Relaxed structures from a DFT study of AlI3 adsorbed on Al/Ni-terminated NiAl(110) precovered with 3.2 PF3 per nm²

They can include metastable forms and reference structures, such as a clean host or a free molecule. Learned potentials proposed many of the starting structures, and made any amorphous part.

A slab (Al33F9I3Ni32P3), relaxed in rev-vdW-DF2 with the first 32 atoms held:
80
Lattice="9.9787 0 0 -3.3262 9.408 0 0 0 25" pbc="T T F"
Ni 0 0 6
Al 2.495 0 6
Ni 4.989 0 6
Al 7.484 0 6
Al -0.832 2.352 6
Ni 1.663 2.352 6
Al 4.158 2.352 6
Ni 6.652 2.352 6
Ni -1.663 4.704 6
Al 0.832 4.704 6
Ni 3.326 4.704 6
Al 5.821 4.704 6
Al -2.495 7.056 6
Ni 0 7.056 6
Al 2.495 7.056 6
Ni 4.989 7.056 6
Al 0.832 1.176 8.037
Ni 3.326 1.176 8.037
Al 5.821 1.176 8.037
Ni 8.316 1.176 8.037
Ni 0 3.528 8.037
Al 2.495 3.528 8.037
Ni 4.989 3.528 8.037
Al 7.484 3.528 8.037
Al -0.832 5.88 8.037
Ni 1.663 5.88 8.037
Al 4.158 5.88 8.037
Ni 6.653 5.88 8.037
Ni -1.663 8.232 8.037
Al 0.832 8.232 8.037
Ni 3.326 8.232 8.037
Al 5.821 8.232 8.037
Al 2.526 0.016 9.99
Ni 1.681 2.368 10.038
Ni 3.345 4.692 10.007
Ni 0.004 7.063 10.005
Ni 1.704 9.396 10.045
Al -0.808 2.338 10.106
Ni 6.67 2.329 10.068
Al 4.2 2.361 10.071
Al 0.825 4.678 10.053
Al 5.838 4.668 10.122
Ni 8.326 4.667 10.102
Ni 4.991 7.012 10.086
Al 7.48 7.01 10.069
Al 2.525 7.059 10.055
Ni -3.295 9.392 10.083
Al 4.188 9.379 10.105
Ni 3.353 1.133 11.937
Ni 1.692 5.848 11.911
Ni -1.571 8.266 11.951
Al 5.875 1.1 12.08
Ni 8.397 1.129 12.08
Al 0.901 1.185 12.077
Al 2.546 3.516 12.055
Al 7.527 3.47 12.117
Al 4.167 5.793 12.102
Ni 6.669 5.844 12.129
Al -0.797 5.924 12.07
Al 0.824 8.196 12.062
Al 5.858 8.183 12.083
Ni 3.293 8.122 12.239
Ni 5.033 3.407 12.287
Ni 0.055 3.604 12.258
P 4.895 3.163 14.347
P 0.275 3.78 14.333
P 2.996 8.051 14.304
Al -1.657 8.403 14.265
I 9.27 0.417 14.597
I 7.148 6.036 14.752
F 1.622 7.452 14.811
F 4.067 1.955 14.932
F 0.611 5.183 14.97
F 1.441 2.985 15.066
F 6.189 2.941 15.24
F 4.231 4.297 15.234
F 2.912 9.367 15.191
F 3.918 7.205 15.275
F -0.88 3.413 15.357
I -0.763 8.928 16.568

A slab (Al33F9I3Ni32P3), relaxed in rev-vdW-DF2 with the first 32 atoms held:
80
Lattice="9.9787 0 0 -3.3262 9.408 0 0 0 25" pbc="T T F"
Ni 0 0 6
Al 2.495 0 6
Ni 4.989 0 6
Al 7.484 0 6
Al -0.832 2.352 6
Ni 1.663 2.352 6
Al 4.158 2.352 6
Ni 6.652 2.352 6
Ni -1.663 4.704 6
Al 0.832 4.704 6
Ni 3.326 4.704 6
Al 5.821 4.704 6
Al -2.495 7.056 6
Ni 0 7.056 6
Al 2.495 7.056 6
Ni 4.989 7.056 6
Al 0.832 1.176 8.037
Ni 3.326 1.176 8.037
Al 5.821 1.176 8.037
Ni 8.316 1.176 8.037
Ni 0 3.528 8.037
Al 2.495 3.528 8.037
Ni 4.989 3.528 8.037
Al 7.484 3.528 8.037
Al -0.832 5.88 8.037
Ni 1.663 5.88 8.037
Al 4.158 5.88 8.037
Ni 6.653 5.88 8.037
Ni -1.663 8.232 8.037
Al 0.832 8.232 8.037
Ni 3.326 8.232 8.037
Al 5.821 8.232 8.037
Ni 0.005 0.006 10.005
Al 2.499 0.035 9.99
Ni 4.999 0.023 10.039
Ni 1.638 2.386 10.045
Ni 6.635 2.365 10.007
Al -0.839 2.381 10.054
Al 4.152 2.395 10.071
Al 0.793 4.723 10.105
Ni 3.299 4.713 10.068
Al 5.781 4.708 10.122
Ni 8.273 4.691 10.086
Al 7.441 7.036 10.069
Ni -0.026 7.08 10.083
Al 2.474 7.074 10.106
Ni 4.951 7.054 10.102
Al 4.135 9.394 10.053
Ni 3.276 1.187 11.938
Ni 8.275 1.194 11.911
Ni -1.66 8.331 11.949
Al 0.799 1.157 12.062
Al 5.791 1.223 12.056
Al 7.398 3.509 12.102
Al 2.404 3.554 12.081
Al -0.891 5.899 12.083
Ni 1.591 5.941 12.079
Al 4.087 5.904 12.116
Ni 6.612 5.886 12.129
Al 0.818 8.3 12.076
Al 5.85 8.28 12.071
Ni -0.093 3.46 12.239
Ni 4.859 3.533 12.288
Ni 3.379 8.312 12.258
P -0.064 3.156 14.304
P 4.671 3.33 14.348
Al -1.495 8.301 14.264
P 3.464 8.585 14.333
I 0.628 6.524 14.595
I 6.629 6.415 14.749
F -0.166 1.662 14.813
F 3.804 2.15 14.936
F 4.67 9.376 14.973
F 5.646 0.011 15.057
F 5.958 3.083 15.24
F 1.202 3.521 15.194
F 4.03 4.481 15.234
F -1.173 3.742 15.271
F 3.502 7.379 15.363
I -1.298 9.316 16.567

A slab (Al33F9I3Ni32P3), relaxed in rev-vdW-DF2 with the first 32 atoms held:
80
Lattice="9.9787 0 0 -3.3262 9.408 0 0 0 25" pbc="T T F"
Ni 0 0 6
Al 2.495 0 6
Ni 4.989 0 6
Al 7.484 0 6
Al -0.832 2.352 6
Ni 1.663 2.352 6
Al 4.158 2.352 6
Ni 6.652 2.352 6
Ni -1.663 4.704 6
Al 0.832 4.704 6
Ni 3.326 4.704 6
Al 5.821 4.704 6
Al -2.495 7.056 6
Ni 0 7.056 6
Al 2.495 7.056 6
Ni 4.989 7.056 6
Al 0.832 1.176 8.037
Ni 3.326 1.176 8.037
Al 5.821 1.176 8.037
Ni 8.316 1.176 8.037
Ni 0 3.528 8.037
Al 2.495 3.528 8.037
Ni 4.989 3.528 8.037
Al 7.484 3.528 8.037
Al -0.832 5.88 8.037
Ni 1.663 5.88 8.037
Al 4.158 5.88 8.037
Ni 6.653 5.88 8.037
Ni -1.663 8.232 8.037
Al 0.832 8.232 8.037
Ni 3.326 8.232 8.037
Al 5.821 8.232 8.037
Ni 0.038 0.017 10.038
Al -0.81 2.351 10.016
Ni 6.66 2.37 10.015
Ni -1.657 4.71 9.996
Al 7.475 7.05 10.004
Al 4.155 9.388 10.049
Al 2.53 0.002 10.09
Ni 1.694 2.341 10.068
Al 4.185 2.342 10.104
Al 0.86 4.724 10.069
Ni 3.324 4.684 10.066
Al 5.8 4.675 10.063
Al 2.481 7.03 10.126
Ni 4.952 7.044 10.069
Ni -0.008 7.051 10.085
Ni 1.681 9.368 10.138
Ni 8.366 1.177 11.915
Ni 0.029 3.495 11.916
Ni 6.649 5.861 11.923
Ni -1.692 8.169 12.009
Al 5.89 8.219 12.024
Ni 3.406 1.139 12.088
Al 5.895 1.218 12.052
Al 2.547 3.473 12.102
Al 7.565 3.519 12.062
Al -0.89 5.864 12.085
Al 4.139 5.87 12.082
Al 0.862 1.16 12.2
Al 0.84 8.169 12.164
Ni 3.404 8.239 12.209
Ni 5.066 3.573 12.284
Ni 1.591 5.786 12.313
P 3.817 8.428 14.245
P 5.401 3.894 14.32
P 1.238 5.373 14.331
Al -1.855 8.431 14.329
I 3.869 0.252 14.647
F -0.058 4.534 14.721
F 5.327 8.078 14.662
F 6.877 3.726 14.894
F 5.111 5.333 14.923
F 7.071 0.416 14.998
I 0.318 1.409 14.97
F 2.28 4.511 15.163
F 0.996 6.482 15.422
F 3.201 7.566 15.412
F 4.684 3.095 15.48
I -2.111 7.065 16.438

A slab (Al33F9I3Ni32P3), relaxed in rev-vdW-DF2 with the first 32 atoms held:
80
Lattice="9.9787 0 0 -3.3262 9.408 0 0 0 25" pbc="T T F"
Ni 0 0 6
Al 2.495 0 6
Ni 4.989 0 6
Al 7.484 0 6
Al -0.832 2.352 6
Ni 1.663 2.352 6
Al 4.158 2.352 6
Ni 6.652 2.352 6
Ni -1.663 4.704 6
Al 0.832 4.704 6
Ni 3.326 4.704 6
Al 5.821 4.704 6
Al -2.495 7.056 6
Ni 0 7.056 6
Al 2.495 7.056 6
Ni 4.989 7.056 6
Al 0.832 1.176 8.037
Ni 3.326 1.176 8.037
Al 5.821 1.176 8.037
Ni 8.316 1.176 8.037
Ni 0 3.528 8.037
Al 2.495 3.528 8.037
Ni 4.989 3.528 8.037
Al 7.484 3.528 8.037
Al -0.832 5.88 8.037
Ni 1.663 5.88 8.037
Al 4.158 5.88 8.037
Ni 6.653 5.88 8.037
Ni -1.663 8.232 8.037
Al 0.832 8.232 8.037
Ni 3.326 8.232 8.037
Al 5.821 8.232 8.037
Ni 9.966 0.015 10.019
Ni 1.651 2.354 10.048
Ni -1.654 4.701 10.05
Al -2.49 7.063 10.04
Ni 0.015 7.051 10.027
Al -0.835 9.403 10.038
Al -0.819 2.373 10.085
Al 4.166 2.363 10.077
Ni 6.646 2.355 10.051
Al 0.817 4.681 10.082
Ni 3.329 4.699 10.052
Al 5.81 4.69 10.081
Al 2.512 7.073 10.084
Ni 4.984 7.068 10.057
Ni 1.672 9.398 10.05
Al 4.143 9.388 10.08
Ni 3.305 1.14 11.948
Ni 8.311 1.17 11.947
Ni 1.662 5.872 11.948
Ni 6.673 5.906 11.95
Ni -1.65 8.234 11.989
Al 0.837 1.147 12.136
Al 5.814 1.17 12.087
Al 2.491 3.515 12.088
Al 7.486 3.534 12.089
Al -0.84 5.915 12.121
Al 4.164 5.883 12.092
Al 0.816 8.224 12.14
Al 5.873 8.237 12.128
Ni -0.007 3.532 12.275
Ni 4.983 3.519 12.256
Ni 3.343 8.229 12.263
P 5.001 3.532 14.338
P 0.009 3.573 14.349
P 3.428 8.276 14.344
F 6.241 0.148 15.127
F 6.377 3.373 15.113
F 1.38 3.695 15.139
F -0.745 4.762 15.139
F 4.48 4.809 15.122
F 4.825 8.148 15.085
F -0.6 2.39 15.203
F 4.188 2.455 15.16
F 2.652 7.194 15.194
I -0.917 8.533 15.44
Al -1.017 6.707 17.153
I 6.734 5.914 17.859
I 1.053 5.95 18.265

A slab (Al33F9I3Ni32P3), relaxed in rev-vdW-DF2 with the first 32 atoms held:
80
Lattice="9.9787 0 0 -3.3262 9.408 0 0 0 27.5" pbc="T T F"
Ni 0 0 6
Al 2.495 0 6
Ni 4.989 0 6
Al 7.484 0 6
Al -0.832 2.352 6
Ni 1.663 2.352 6
Al 4.158 2.352 6
Ni 6.652 2.352 6
Ni -1.663 4.704 6
Al 0.832 4.704 6
Ni 3.326 4.704 6
Al 5.821 4.704 6
Al -2.495 7.056 6
Ni 0 7.056 6
Al 2.495 7.056 6
Ni 4.989 7.056 6
Al 0.832 1.176 8.037
Ni 3.326 1.176 8.037
Al 5.821 1.176 8.037
Ni 8.316 1.176 8.037
Ni 0 3.528 8.037
Al 2.495 3.528 8.037
Ni 4.989 3.528 8.037
Al 7.484 3.528 8.037
Al -0.832 5.88 8.037
Ni 1.663 5.88 8.037
Al 4.158 5.88 8.037
Ni 6.653 5.88 8.037
Ni -1.663 8.232 8.037
Al 0.832 8.232 8.037
Ni 3.326 8.232 8.037
Al 5.821 8.232 8.037
Al 7.5 0.025 10
Ni 1.681 2.315 10.027
Al -0.824 2.351 9.994
Ni 6.659 2.393 10.03
Ni -1.664 4.711 10.002
Al 4.183 2.356 10.055
Al 0.846 4.7 10.066
Ni 3.324 4.693 10.102
Al 5.795 4.701 10.065
Ni 0.022 7.027 10.116
Al 2.492 7.024 10.127
Al -2.484 7.071 10.074
Ni 5.001 7.09 10.074
Ni 1.669 9.341 10.106
Al -0.83 9.377 10.055
Ni 6.66 9.381 10.097
Ni 3.364 1.155 11.937
Ni 8.361 1.21 11.915
Ni -0.042 3.46 11.923
Ni 6.628 5.878 11.945
Al 5.861 1.225 12.02
Ni 3.532 8.316 12.005
Al 0.805 1.202 12.126
Al 2.502 3.441 12.073
Al 7.526 3.529 12.106
Al -0.938 5.847 12.112
Al 4.125 5.925 12.096
Ni -1.649 8.242 12.067
Ni 4.997 3.559 12.229
Al 0.822 8.154 12.176
Ni 1.529 5.644 12.299
Al 5.875 8.205 12.418
P 2.516 8.447 13.844
P 5.212 3.699 14.299
P 1.197 5.275 14.341
F 5.797 8.159 14.352
I 2.151 0.093 14.545
F 5.886 0.428 14.701
F 0.303 4.029 14.745
F 6.6 3.334 14.971
F 5.029 5.105 15.001
F 2.953 7.551 15.104
F 0.423 6.334 15.233
F 4.294 2.855 15.267
F 2.366 4.953 15.352
Al 6.583 8.641 15.861
I 8.773 1.203 16.834
I 7.288 6.688 17.212

A slab (Al32F9Ni32P3), relaxed in rev-vdW-DF2 with the first 32 atoms held:
76
Lattice="9.9787 0 0 -3.3262 9.408 0 0 0 25" pbc="T T F"
Ni 0 0 6
Al 2.495 0 6
Ni 4.989 0 6
Al 7.484 0 6
Al -0.832 2.352 6
Ni 1.663 2.352 6
Al 4.158 2.352 6
Ni 6.652 2.352 6
Ni -1.663 4.704 6
Al 0.832 4.704 6
Ni 3.326 4.704 6
Al 5.821 4.704 6
Al -2.495 7.056 6
Ni 0 7.056 6
Al 2.495 7.056 6
Ni 4.989 7.056 6
Al 0.832 1.176 8.037
Ni 3.326 1.176 8.037
Al 5.821 1.176 8.037
Ni 8.316 1.176 8.037
Ni 0 3.528 8.037
Al 2.495 3.528 8.037
Ni 4.989 3.528 8.037
Al 7.484 3.528 8.037
Al -0.832 5.88 8.037
Ni 1.663 5.88 8.037
Al 4.158 5.88 8.037
Ni 6.653 5.88 8.037
Ni -1.663 8.232 8.037
Al 0.832 8.232 8.037
Ni 3.326 8.232 8.037
Al 5.821 8.232 8.037
Ni 9.967 0.01 10.021
Ni 6.647 2.357 10.049
Ni 3.332 4.701 10.049
Ni 0.013 7.049 10.021
Al -2.492 7.06 10.036
Al -0.834 9.405 10.035
Al -0.819 2.371 10.083
Ni 1.65 2.355 10.057
Al 4.166 2.363 10.081
Ni -1.65 4.703 10.056
Al 0.818 4.683 10.08
Al 5.811 4.69 10.081
Al 2.509 7.074 10.083
Ni 4.984 7.067 10.056
Ni 1.67 9.396 10.057
Al 4.142 9.388 10.08
Ni 8.31 1.17 11.945
Ni 1.66 5.873 11.945
Ni 3.302 1.141 11.954
Ni 6.672 5.907 11.953
Ni -1.661 8.235 11.974
Al 0.837 1.138 12.141
Al 5.812 1.176 12.085
Al 2.499 3.519 12.085
Al 7.491 3.534 12.087
Al -0.84 5.926 12.135
Al 4.162 5.887 12.087
Al 0.793 8.224 12.141
Al 5.867 8.238 12.135
Ni 0.001 3.53 12.257
Ni 4.99 3.527 12.261
Ni 3.328 8.232 12.257
P 0.031 3.571 14.339
P 5.019 3.563 14.344
P 3.352 8.272 14.339
F 6.251 0.188 15.106
F 6.398 3.425 15.117
F 1.416 3.695 15.104
F -0.722 4.723 15.126
F 4.495 4.846 15.117
F 4.706 8.027 15.125
F -0.541 2.353 15.17
F 4.217 2.487 15.174
F 2.453 7.27 15.169
